With r2SCAN+rVV10, we obtain for aniline adsorbed on hydroxylated monoclinic HfO2(-111), with 2.3 terminal OH and 2.3 bridging OH per nm² (1.31 nm² cell) a change in the cell's dipole moment on adsorption (positive if its positive end points outward) of 0.42 e Å, a ZPVE contribution to the adsorption energy of 0.08 eV and an adsorption entropy from harmonic vibrational frequencies at 250 °C and 1 bar of -190 J/(mol K).

With DFT-HSE06, we obtain for orthorhombic Pca2_1 Hf₀.₅Zr₀.₅O₂ doped with Si on 6.25% of the cation sites, with uncompensated vacancies on 1.56% of the O sites (stress-free, one quasi-random Hf15Zr15Si2O63 cell, single domain, axis 1 the long one and 3 along the polarization as counted from fluorite) (remark: not checked against measurements; the polar phase is strongly distorted) an elastic constant C11 of 252 GPa, an elastic constant C22 of 376 GPa, an elastic constant C33 of 374 GPa, an elastic constant C23 of 122 GPa, an elastic constant C13 of 61 GPa and an elastic constant C12 of 101 GPa.

Calculations on an isolated system of one neutral boron atom and one neutral selenium atom (lowest electronic state found, relative to the separate atoms) with scalar-relativistic LDA (remark: not checked against measurements) yield an interaction potential at an internuclear distance of 0.1 Å of 11775.0 eV, an interaction potential at an internuclear distance of 0.125 Å of 8143.1 eV, an interaction potential at an internuclear distance of 0.15 Å of 5875.0 eV, an interaction potential at an internuclear distance of 0.2 Å of 3345.1 eV, an interaction potential at an internuclear distance of 0.25 Å of 2100.7 eV and an interaction potential at an internuclear distance of 0.3 Å of 1425.1 eV.

With RPBE on rescaled PBEsol geometries, we obtain for the copper impurity atom on the (111) facet of Pt (Fm3̄m, #225) (unreconstructed, with the B step (close-packed, with a triangular microfacet), on the vicinal (332) surface with terraces 12.8 Å wide, one Cu per 8.3 Å of step) (remark: not checked against measurements) an energetic preference for the best step site over the best terrace site (positive for accumulation at steps) of 0.15 eV, a step energy change Δβ per unit length (Cu moved from terrace to step) of -18 meV/Å, a log₁₀(θ_step/θ_terrace) for the most favorable step and terrace sites in the dilute Boltzmann limit at 25 °C of 2.6, a log₁₀(θ_step/θ_terrace) for the most favorable step and terrace sites in the dilute Boltzmann limit at 200 °C of 1.6 and a log₁₀(θ_step/θ_terrace) for the most favorable step and terrace sites in the dilute Boltzmann limit at 400 °C of 1.1.